{"formula": "DyAgCu4", "sg": "F-43m", "case": "indium on the silver site (In_Ag), 1 out of 4", "xc": "PBEsol+U", "remark": "doubtful: the cells may be in different spin or electronic states, so their differences needn't come from the stated change", "DOS within ~0.4 eV of E_F [states/eV per atom]": 0.451, "spin polarization near E_F [%]": -1.06, "M_tot per cell [μB]": 20.68, "largest atomic spin magnetic moment [μB]": 4.995}
{"formula": "Y4AgSeS2", "sg": "P2/m", "case": "neutral selenium-on-silver antisite defect (Se_Ag), periodic cell with 32 atoms", "xc": "DFT (LDA)", "DOS within ~0.4 eV of E_F [states/eV per atom]": 0.497}
{"formula": "NbMo3S6Se2", "sg": "Pm", "case": "arsenic on the selenium site (As_Se) (next to 1 Mo and 2 Nb), 1 out of 4", "xc": "HSEsol", "DOS within ~0.4 eV of E_F [states/eV per atom]": 0.187}
{"formula": "In5GaAs2Sb4", "sg": "Pm", "case": "neutral arsenic-on-antimony antisite defect (As_Sb) (site 1 of 4), periodic cell with 24 atoms", "xc": "DFT-PBEsol", "DOS within ~0.4 eV of E_F [states/eV per atom]": 0.499}
{"formula": "ordered In0.5Ga0.5As", "sg": "R-3m", "case": "thallium on the gallium site (Tl_Ga), 1 out of 7", "xc": "DFT-HSE06", "DOS within ~0.4 eV of E_F [states/eV per atom]": 0.427}
{"formula": "Mn4CoNi15", "sg": "P4/mmm", "case": "copper on the manganese site (Cu_Mn) (site 1 of 2), 25% Cu doping", "xc": "DFT-r2SCAN", "DOS within ~0.4 eV of E_F [states/eV per atom]": 0.765, "spin polarization near E_F [%]": -53.62, "M_tot per cell [μB]": 22.76, "largest atomic spin magnetic moment [μB]": 3.636}
{"formula": "ScNbRuRh", "sg": "F-43m", "case": "neutral scandium-on-ruthenium antisite defect (Sc_Ru), periodic cell with 32 atoms", "xc": "DFT-r2SCAN", "DOS within ~0.4 eV of E_F [states/eV per atom]": 0.824}
{"formula": "Fe3Al", "sg": "Fm-3m", "case": "Ga substituting for Fe (next to 8 Fe), 8.33% Ga", "xc": "DFT-r2SCAN", "DOS within ~0.4 eV of E_F [states/eV per atom]": 0.778, "spin polarization near E_F [%]": -55.62, "M_tot per cell [μB]": 26.85, "largest atomic spin magnetic moment [μB]": 2.703}
{"formula": "Hf2Pd9Sn", "sg": "P4/mmm", "case": "zirconium on the hafnium site (Zr_Hf), 1 out of 4", "xc": "DFT-HSE06", "DOS within ~0.4 eV of E_F [states/eV per atom]": 0.134}
{"formula": "PtPd8As2", "sg": "P-1", "case": "neutral As-on-Pd antisite (next to 3 As, 8 Pd and 1 Pt), 33-atom cell", "xc": "DFT-HSE06", "DOS within ~0.4 eV of E_F [states/eV per atom]": 0.429}
{"formula": "Ga8N3P3Sb2", "sg": "Cm", "case": "iron on the gallium site (Fe_Ga) (site 3 of 8), 12.5% Fe doping", "xc": "DFT-PBEsol", "DOS within ~0.4 eV of E_F [states/eV per atom]": 0.268, "spin polarization near E_F [%]": -51.67, "M_tot per cell [μB]": 3.141, "largest atomic spin magnetic moment [μB]": 2.661}
{"formula": "CdWSe4", "sg": "Pnc2", "xc": "DFT (LDA)", "DOS within ~0.4 eV of E_F [states/eV per atom]": 0.431}